Computed values

PET-OMat-S (machine-learned potential) gives monoclinic CoPt2NiSi4 in Pm, no. 6 an enthalpy of formation of -0.6 eV per atom.
rSCAN gives MgZn2O3 in P3m1 (P3m1 order with 17% unlike pairs) (remark: doubtful: it includes the strain energy of another functional's geometry) an enthalpy of formation of -2.1 eV per atom.
r²SCAN predicts that tetragonal Sn2SbTaO6 in I4/m, no. 87 (remark: doubtful: it includes the strain energy of another functional's geometry) has an enthalpy of formation of -1.6 eV per atom.
r2SCAN+rVV10 predicts that C16 Al2Cu (remark: doubtful: it includes the strain energy of another functional's geometry) has an enthalpy of formation of -0.2 eV per atom. Experiment gives it a formation enthalpy of -40.2 kJ/mol (θ).
GGA-PBEsol gives β-MoGe2 in I4/mmm, no. 139 an enthalpy of formation of -0.2 eV per atom.
PET-OMat-S (machine-learned potential) predicts that orthorhombic Zr5TiN6 in Pmmm, no. 47 has an enthalpy of formation of -1.8 eV per atom.
PET-MAD-S 1.6+D3(BJ) (machine-learned potential) gives cubic HfNF in F-43m, no. 216 an enthalpy of formation of -2.6 eV per atom.
MACE-MPA-0+D3(BJ) (machine-learned potential) predicts that trigonal CdZn2Se3 in P3m1, no. 156 (ordered, space group P3m1, 17% unlike pairs) has an enthalpy of formation of -0.6 eV per atom.
rSCAN gives cubic LuCdSn in F-43m, no. 216 an enthalpy of formation of -0.2 eV per atom.
LDA predicts that InGaN2 in R-3m (remark: doubtful: it includes the strain energy of another functional's geometry) has an enthalpy of formation of -0.3 eV per atom.
vdW-DF2 predicts that tetragonal TiSiO4 in I4_1md, no. 109 (remark: doubtful: it includes the strain energy of another functional's geometry) has an enthalpy of formation of -2.9 eV per atom.
PBE+U predicts that monoclinic Na2Ni3VO8 in Pc, no. 7 has an enthalpy of formation of -1.5 eV per atom.
r2SCAN+rVV10 gives Pd3Nb2Te8 in Pbam (remark: doubtful: it includes the strain energy of another functional's geometry) an enthalpy of formation of -0.5 eV per atom.
RPBE gives Pb8S6SeTe in R-3m (remark: doubtful: it includes the strain energy of another functional's geometry) an enthalpy of formation of -0.5 eV per atom.
GGA-PBEsol gives rhombohedral VGe2Bi in R3m, no. 160 (remark: doubtful: it includes the strain energy of another functional's geometry) an enthalpy of formation of 0.3 eV per atom.
rev-vdW-DF2 gives rhombohedral SnHg4SeTe4 in R3m, no. 160 an enthalpy of formation of -0.1 eV per atom.
LDA predicts that WVSe2Te2 in P-6m2 (remark: doubtful: it includes the strain energy of another functional's geometry) has an enthalpy of formation of -0.4 eV per atom.
PW91 predicts that La3BiAl2O9 in P4/mmm (remark: doubtful: it includes the strain energy of another functional's geometry) has an enthalpy of formation of -2.6 eV per atom.
GGA-PBEsol gives InGa4P2As3 in R3m an enthalpy of formation of -0.3 eV per atom.
MS2 gives tetragonal LiInTe2 in P-4m2, no. 115 an enthalpy of formation of -0.6 eV per atom.
LDA predicts that HfPtSe4 in P2/m has an enthalpy of formation of -0.8 eV per atom.
LDA gives tetragonal Mn2NiGaN in P4/mmm, no. 123 (remark: doubtful: it includes the strain energy of another functional's geometry) an enthalpy of formation of -0.4 eV per atom.
GGA-PBE gives orthorhombic MgSiN2 in Pna2_1, no. 33 (remark: doubtful: it includes the strain energy of another functional's geometry) an enthalpy of formation of -1.1 eV per atom.
rev-vdW-DF2 predicts that hexagonal WHfMo2S8 in P-6m2, no. 187 has an enthalpy of formation of -1.1 eV per atom.